Calculated properties

1. Cd3Zn5O8 in Pm: LDA (remark: doubtful: it includes the strain energy of another functional's geometry) energy of formation -1.44 eV/atom
2. HfMn2P2 in I4/mmm: PBEsol energy of formation -0.90 eV/atom
3. monoclinic ScTaO<sub>4</sub> in P2/m, 2D sheet, 1-layer: PBEsol (remark: doubtful: it includes the strain energy of another functional's geometry) energy of formation -3.09 eV/atom
4. tetragonal Hf<sub>4</sub>Pd<sub>2</sub>Ag<sub>3</sub>Au<sub>3</sub> in I4mm: r²SCAN energy of formation -0.51 eV/atom
5. Hf2Ag5Au3 in Amm2: LDA energy of formation -0.15 eV/atom
6. Ga4NP2As in Cm: LDA (remark: doubtful: it includes the strain energy of another functional's geometry) energy of formation -0.34 eV/atom
7. rhombohedral Au<sub>9</sub>In<sub>3</sub>Bi<sub>2</sub>Sb in R3: vdW-DF3-opt2 (remark: doubtful: it includes the strain energy of another functional's geometry) energy of formation -0.04 eV/atom
8. hexagonal Sc<sub>4</sub>C<sub>2</sub>SSe in P-6m2: LDA (remark: doubtful: it includes the strain energy of another functional's geometry) energy of formation -1.38 eV/atom